DFT results

Within HSE06 ΔSCF on r2SCAN+rVV10 geometries, a Si atom (bonded to 4 H, and to O and Hf of the surface) of intact adsorbed SiH4 on bare m-HfO₂(001) surface (coverage 0.95 per nm²) (remark: not checked against measurements; the surface is metastable, as it has a lower form; at best metastable, as a reacted form is lower; a bond of the surface opens) is found to have a core-level Si 2p3/2 binding-energy shift (relative to Si bonded to 4 H in gaseous SiH4) of 0.29 eV. Within HSE06 ΔSCF on r2SCAN+rVV10 geometries, a Si atom (in F3Si; bonded to 3 F, and to O of the surface) of reacted SiF4 (split into F3Si (on Ga and O) and F (on Ga)) on clean (010) surface of β-Ga₂O₃ (coverage 0.73 per nm²) (remark: not checked against measurements; the surface is metastable, as it has a lower form; other products may be lower) is found to have a core-level Si 2p3/2 binding-energy shift (relative to Si bonded to 4 F in gaseous SiF4) of -1.58 eV. Within r2SCAN ΔSCF on r2SCAN+rVV10 geometries, a Si atom (in ClSi; bonded to Cl, and to 4 Ta of the surface) of reacted Si2Cl6 (split into ClSi (on Ta), 5 × Cl (on Ta) and Si (on Ta)) on clean Ta(110) (coverage 0.81 per nm²) (remark: not checked against measurements; other products may be lower) is found to have a core-level Si 2p3/2 binding-energy shift (relative to Si bonded to 3 Cl and Si in gaseous Si2Cl6, after adding the adsorbate-free surface's work function) of -5.42 eV, an initial-state part of the Si 2p3/2 shift (relative to Si bonded to 3 Cl and Si in gaseous Si2Cl6, after adding the adsorbate-free surface's work function) of -2.26 eV and a final-state (screening) part of the Si 2p3/2 shift (relative to Si bonded to 3 Cl and Si in gaseous Si2Cl6, after adding the adsorbate-free surface's work function) of -3.16 eV. Within HSE06 ΔSCF on r2SCAN+rVV10 geometries, a Si atom (in ClH2Si; bonded to 2 H and Cl, and to O of the surface) of reacted SiH2Cl2 (split into ClH2Si (on Cu and O) and Cl (on Cu)) on bare, unpassivated (111) Cu₂O (coverage 0.81 per nm²) (remark: not checked against measurements; another termination may be more stable; the surface is metastable, as it has a lower form; includes a rearrangement of the slab; other products may be lower; less sure, as electrons probably drifted into a level that the hole pulls down) is found to have a core-level Si 2p3/2 binding-energy shift (relative to Si bonded to 2 H and 2 Cl in gaseous SiH2Cl2) of -1.34 eV. A Si atom (in Cl3Si; bonded to 3 Cl, and to O of the surface) of reacted SiCl4 (split into Cl3Si (on O) and Cl (with no bond to the surface)) on amorphous Ta₂O₅ surface at a coverage of 4.7 OH per nm² (coverage 0.79 per nm²) was studied in HSE06 ΔSCF on r2SCAN+rVV10 geometries (remark: not checked against measurements; one small patch, and a learned potential made the glass; the surface is metastable, as it has a lower form; other products may be lower), where its core-level Si 2p3/2 binding-energy shift (relative to Si bonded to 4 Cl in gaseous SiCl4) equals -2.64 eV.